Computed values

Q: What does DFT (r2SCAN) give for F segregated to the Σ75 (3 -4 0)/(2 -11 10) asymmetric grain boundary (52.2°) in fcc Ir (lowest arrangement found, 3.61 solute atoms per nm²) (remark: not checked against measurements; the solute changed the boundary's structure)?
A: The segregation energy from its most stable site in bulk Ir, mean per solute atom (negative if bound) is -2.79 eV.